According to r2SCAN+U, 4H-BaMnO3 (space group P63/mmc) (at 300 K) has a median mean free path of heat carriers of 44 nm, a median group velocity of heat-carrying phonons of 3.0 km s⁻¹ and a τ_median of heat-conducting phonons of 16 ps.

According to r2SCAN with spin–orbit coupling, mobile holes (h⁺) in bismuth orthoniobate (space group C2/c, monoclinic) has a Seebeck coefficient S at T = 900 K and doping concentration 1e+18 cm⁻³ of 741 μV K⁻¹, a Seebeck coefficient S at T = 900 K and doping concentration 1e+19 cm⁻³ of 542 μV K⁻¹, a Seebeck coefficient S at T = 900 K and doping concentration 1e+20 cm⁻³ of 345 μV K⁻¹ and a Seebeck coefficient S at T = 900 K and doping concentration 1e+21 cm⁻³ of 155 μV K⁻¹.

At the r2SCAN with spin–orbit coupling level, mobile holes (h⁺) in Th2B2C3 (space group Pnnm, orthorhombic) (remark: The undoped crystal's own electrons and holes change the coefficient by 10 μV/K or more up to 10²¹ per cm³ at 300 K, up to 10²¹ at 600 K and up to 10²¹ at 900 K, and the second set's often at heavier doping and lower temperature too. Those values, of which some even have their sign reversed, hang on the overlap, and on giving electrons and holes the same relaxation time. r2SCAN can close a real gap. HSE06 gives these bands no gap) shows a Seebeck coefficient S at room temperature and doping concentration 1e+18 cm⁻³ of -18 μV K⁻¹, a Seebeck coefficient S at room temperature and doping concentration 1e+19 cm⁻³ of -18 μV K⁻¹, a Seebeck coefficient S at room temperature and doping concentration 1e+20 cm⁻³ of -19 μV K⁻¹ and a Seebeck coefficient S at room temperature and doping concentration 1e+21 cm⁻³ of -13 μV K⁻¹.

At the r2SCAN+U level, epsilon-titanium(II) oxide shows a mean phonon frequency of 384 cm-1, a θ_D (from mean phonon frequency) of 737 K, a maximum phonon gap width Δω_max of 20 cm-1, an E_ZPE of 71.4 meV/atom and a mass-specific isochoric heat capacity at 298 K of 0.583 kJ/(kg K). In the lab, TiO (cubic, Fm-3m) shows a Debye temperature of 612 K.

According to r2SCAN, AgNbS3 (space group Cmcm) has a centroid of the Ag-projected phonon DOS of 75 cm-1, a centroid of the Nb-projected phonon DOS of 207 cm-1 and a centroid of the S-projected phonon DOS of 273 cm-1.

According to r2SCAN, BaNb4O6 (space group P4/mmm) has an a-axis thermal pressure coefficient at room temperature of 4.0 MPa/K, a temperature derivative of thermal pressure in the b direction at room temperature of 4.0 MPa/K and a ∂P_c/∂T at constant strain at room temperature of 3.8 MPa/K.

According to HSE06 with spin–orbit coupling, mobile electrons in Ag2HgSiSe4 (space group I-42m, tetragonal) has a maximum PF/τ at 600 K with a Seebeck coefficient of at least 100 μV/K in magnitude of 3.7 ×10¹⁰ W/(m K² s) and a maximum PF/τ at 900 K with a Seebeck coefficient of at least 100 μV/K in magnitude of 7.3 ×10¹⁰ W/(m K² s).

At the r2SCAN level, barium copper scandium sulfide (BaCuScS3) (space group Cmcm, orthorhombic) shows an average static dielectric constant of 17.0, a mean polar optical phonon energy of 35 meV and a mean energy of the phonon modes ⟨E_ph⟩ of 23 meV.

At the r2SCAN level, Zn2SiO5 (space group Imm2, orthorhombic) (remark: signs depend on the cell's orientation) shows a piezoelectric stress constant (e15) of -0.17 C/m², a piezoelectric stress constant (e24) of -0.10 C/m², a piezoelectric stress constant (e31) of -0.14 C/m², a piezoelectric stress constant (e32) of -0.43 C/m² and a piezoelectric stress constant (e33) of 0.42 C/m².

At the r2SCAN level, zircon-type hafnium(IV) silicate shows a hole Fröhlich polaron binding energy of 322 meV and an electron polaron binding energy (Fröhlich model) of 365 meV.

According to HSE06 with spin–orbit coupling, GaSe2 (space group P-1) has an electrical conductivity per relaxation time σ/τ of the undoped material in its most conductive direction at 900 K of 0.0068 ×10¹⁸ per Ω m s, an intrinsic conductivity per relaxation time σ/τ at 900 K along the second most conductive axis of 0.0021 ×10¹⁸ per Ω m s and a σ_3/τ (undoped, 900 K) of 0.00092 ×10¹⁸ per Ω m s.

According to r2SCAN, SrCa3F8 (space group Pm-3m) (at 300 K) has a force from third-order IFCs as % of that from second-order IFCs at classical thermal displacements of 20, a percentage share of four-phonon interactions in the scattering of heat-conducting phonons of 10 and a coherence contribution to lattice thermal conductivity in percent of 11.